DFT results

According to PET-OMAD-S (machine-learned potential), Sn6Se5 [C2/m, #12] has a formation enthalpy of -0.33 eV per atom.

At the r²SCAN level, W substituting for V (site 1 of 2) in V3Mo5 [P4/mmm] (1 in 12) shows a substitutional energy of 0.24 eV.

At the PBEsol level, Na2TiNi2S4 [C2/m, #12] shows a θ_D from the mean sound velocity of 362.5 K.

At the PET-MAD-S 1.6 (machine-learned potential) level, the (100) HfMo2Ga2 surface [P4/mbm, #127] (10.3-Å-thick slab) shows a γ_surf of 2.77 J/m^2.

According to HSE06, SrInAlS4 [P4/nbm, #125] has a theoretical density of 3.315 g cm⁻³, a mean nearest-neighbour distance of 2.422 angstrom, a unit-cell parameter a of 7.529 angstrom, a cell length c of 6.320 angstrom and a mean interatomic distance between indium and its 4 nearest neighbouring atoms of 2.477 angstrom.

At the HSE06 level, the neutral phosphorus vacancy (9-fold site) in ScNi6P4 [P-6m2, #187] (supercell of 33 atoms) shows an average DOS within approximately ±0.4 eV of the Fermi level of 0.315 states/eV per atom.

According to MACE-MPA-0 (machine-learned potential), Ni3Pd2Ag3 [C2, #5] has a Hill-averaged shear modulus G_H of 45.33 GPa, a polycrystalline Young's modulus (Hill) of 121.0 GPa, a highest phonon frequency at q = 0 for the cell used in the calculation of 208.9 cm-1, an enthalpy of mixing ΔH_mix from the Fmmm end members Pd5Ag3 and Ni5Ag3 of 23.95 meV per atom, a ν_VRH of 0.334 and an isotropic aggregate V_P of 4.258 km s⁻¹.

According to M06-SX, AgZnPS4 [I-4] has a calculated maximum bandgap in the neighbourhood of the Fermi energy of 3.817 eV and a calculated energy gap between occupied and unoccupied states of 3.817 eV. Experimentally, AgZnPS4 (phase not stated) has a band gap of 2.76 eV.

At the PBEsol level, SnGe2SiSeS7 [P1, #1] shows an isotropic aggregate V_P of 3.289 km s⁻¹, a v_t (polycrystal) of 1.935 km s⁻¹ and a θ_D from the mean sound velocity of 219.5 K.

According to HSE12, a silver-for-iridium substitution in Y2IrSi2 [C2/m, #12] (1-in-6 replacement) has an average DOS within approximately ±0.4 eV of the Fermi level of 0.408 states/eV per atom.

At the mBEEF level, the (101) Ir3Si surface [I4/mcm, #140] (10.9-Å-thick slab) (remark: doubtful: it includes the strain energy of another functional's geometry) shows a γ_surf of 2.59 J/m^2.

According to optB88-vdW, a titanium-for-hafnium substitution (site 2 of 2) in Hf2TaSnS8 [P3m1, #156] (1-in-8 replacement) (remark: doubtful: it includes the strain energy of another functional's geometry) has a substitutional energy of 0.86 eV.

At the HSE03 level, Cs substituting for Ba in BaSn2Ge2 [I4/mmm] (1 in 5) shows an average DOS within approximately ±0.4 eV of the Fermi level of 0.341 states/eV per atom.

According to LDA, the neutral chlorine vacancy (next to 1 Mn) in NaTl2MnCl6 [I4/m, #87] (supercell of 30 atoms) has a net spin magnetisation per cell of 13 μB and a maximum spin magnetic moment on a single atom of 4.415 μB.

At the r²SCAN level, ZrPt5Zn4 [P4/mmm] shows a unit-cell parameter a of 2.907 angstrom, a cell length c of 17.58 angstrom, a theoretical density of 14.84 g cm⁻³, a mean nearest-neighbour distance of 2.679 angstrom and a minimum interatomic distance of 2.643 angstrom.

According to HSE06, a lead-for-gallium substitution in BaSr2GaO4F [I4/mcm, #140] (1-in-4 replacement) has a calculated maximum bandgap in the neighbourhood of the Fermi energy of 2.096 eV, a calculated energy gap between occupied and unoccupied states of 1.446 eV, a net spin magnetisation per cell of 1 μB and a maximum spin magnetic moment on a single atom of 0.171 μB.

According to HISS, Sc2Mn3Zn2Cd2 [Fmm2, #42] has an average DOS within approximately ±0.4 eV of the Fermi level of 0.397 states/eV per atom.

At the HSE06+D3(BJ) level, a sheet of GeC [P2/m] (2 layers) shows an ionization potential of 4.72 eV.

At the HSE06 level, the (100) NbNiAs surface [Pnma, #62] (9.4-Å-thick slab) shows a calculated E_gap of 0.00 eV.

At the TASK level, a gallium-for-silicon substitution in MgLa2SiO6 [R-3, #148] (1-in-4 replacement) shows a net spin magnetisation per cell of 1.002 μB and a maximum spin magnetic moment on a single atom of 0.049 μB.

According to HSE06, a selenium-for-arsenic substitution (site 1 of 2) in Al5P2As3 [C2, #5] (Se doping level: 8.33%) (remark: doubtful: differences from other cells or methods may come from unequal k-meshes, smearings or other settings) has a calculated maximum bandgap in the neighbourhood of the Fermi energy of 2.052 eV.

According to SG4, Pd3PtAu2Zn2 [I4mm, #107] (remark: doubtful: it includes the strain energy of another functional's geometry) has an enthalpy of mixing ΔH_mix from the P4/mmm end members Pd2AuZn and Pt2AuZn of -1.981 meV per atom.

According to MACE-MPA-0 (machine-learned potential), the (10-10) Sc2CoAl3 surface [P6_3/mmc, #194] (4.5-Å-thick slab) has a γ_surf of 1.38 J/m^2.

According to r²SCAN+rVV10, the neutral nickel vacancy in 2H-silver nickelate [P6_3/mmc, #194] (supercell of 32 atoms) has a net spin magnetisation per cell of 4.019 μB.

According to r²SCAN+SOC, Ge substituting for As (3-fold site) in MoNiAs [P-62m] (1 in 9) has an average DOS within approximately ±0.4 eV of the Fermi level of 0.664 states/eV per atom.

At the PBEsol level, Tl substituting for Sn (next to 6 Se) in Sn2Ge3SSe4 [Cm] (1 in 6) shows a substitutional energy of 0.30 eV.

At the PBEsol level, the (11-20) Mg4Pd3Au surface [R-3m, #166] (9.0-Å-thick slab) shows a γ_surf of 1.16 J/m^2.

According to PBEsol, the (110) CsInBr3 surface [Fm-3m, #225] (8.0-Å-thick slab) has a γ_surf of 0.10 J/m^2.

At the r²SCAN+rVV10 level, KZn4P3 [R-3m, #166] shows a calculated E_gap of 0.68 eV.

According to evGW0@r²SCAN, Ba6ZrO8 [I4/mmm] has a calculated maximum bandgap in the neighbourhood of the Fermi energy of 3.831 eV and a calculated energy gap between occupied and unoccupied states of 3.831 eV.

According to PET-MAD-S 1.6 (machine-learned potential), the (100) SrAu2Al2 surface [P4/nmm, #129] (4.4-Å-thick slab) has a γ_surf of 0.95 J/m^2.

According to PBEsol, Si substituting for C (site 5 of 5) in TaNb9C5 [P3m1] (6.67% Si) has an average DOS within approximately ±0.4 eV of the Fermi level of 0.527 states/eV per atom.